[DD-r2SCAN] monoclinic hafnium oxide (P2_1/c, monoclinic), Te at the O position (Te(O)), on the O site with 3 Hf neighbours at a mean 2.08 Å, net spin 1 μB at charge +1 and 0 μB at charge 0 (remark: it has rearranged away from the named sites; one charge is never the lowest (negative U); such values missed their lab check): emission width at 0 K (electron capture at charge +1) = 0.50 eV
[HSE06] beta-silicon nitride (P6_3/m, hexagonal), nitrogen–silicon divacancy (v(N)–v(Si)), on the N site with 3 Si neighbours at a mean 1.73 Å, net spin 1 μB at charge 0 and 0 μB at charge -1, in a metastable form at charge -1 (remark: such values missed their lab check): emission width at 0 K (electron capture at charge 0) = 0.61 eV, emission width at 0 K (hole capture at charge -1) = 0.48 eV